Simulation summary

According to PBEsol, GaAlP2 in I-42d has a unit-cell edge length a of 5.455 Å, a lattice parameter c of 10.91 Å, a crystal density of 3.245 g/cm^3, an average nearest-neighbor distance ⟨d_NN⟩ of 2.361 Å and a shortest interatomic distance d_min of 2.359 Å. According to PBE, a neutral N interstitial defect in TiTaC2 in R-3m (28-site supercell) has a D(E) averaged from about 0.4 eV below to about 0.4 eV above E_F of 0.268 states/eV per atom. According to WC, the (110) surface of zinc-blende GaN in F-43m (4.9 Å film) (remark: doubtful: it includes the strain energy of another functional's geometry) has a surface energy γ of 2.08 J/m2. According to MACE-MPA-0+D3(BJ) (machine-learned potential), a neutral Ba monovacancy in Ba2ScTaO6 in P4/mmm (30-atom simulation cell, with respect to the elemental phases) has an E_f of 8.01 eV.